Computed values

formula & symmetry & system & method & remark & lowest optical phonon at the zone centre (negative if imaginary) [cm⁻¹] \\
\hline
GaAlP2 & P-4m2 & - & MACE-MPA-0 (machine-learned potential) & - & 117.6 \\
CoCu$_3$ & P6$_3$/mmc, hexagonal & - & PET-OMat-S (machine-learned potential) & - & 109.5 \\
CdPb & P-6m2, hexagonal & - & PBEsol & - & 32.05 \\
TiSTe & - & sheet, isotropic in-plane strain of +2% & PBE & - & 109.6 \\
beta-GaSe & P6$_3$/mmc, hexagonal & - & PET-MAD-S 1.6+D3(BJ) (machine-learned potential) & - & 18.51 \\
ZrSiC$_2$ & P3m1, trigonal & - & PET-OMat-S (machine-learned potential) & - & 45.85 \\
ordered Hg$_{0.5}$Zn$_{0.5}$S & P3m1, trigonal & +1.5% uniaxial deformation along [11-20] & Stillinger-Weber (force field) & - & 75.06 \\
Y$_2$Pd$_8$GaAl & Cmmm, orthorhombic & - & PET-OMat-S (machine-learned potential) & - & 36.29 \\
open-framework Si (Si24) & Cmcm & - & CHGNet 0.3.0 (machine-learned potential) & - & 44.00 \\
InAg4Cd2Sn & R-3m & - & PET-OMAD-S (machine-learned potential) & - & 31.51 \\
MoNbN$_2$ & R-3m, rhombohedral & - & PET-OMAD-S (machine-learned potential) & doubtful: it relaxed to a cell whose proportions differ from the given one's by over 8% & -244.6 \\
FeS & - & sheet & MACE-MPA-0 (machine-learned potential) & - & 212.2 \\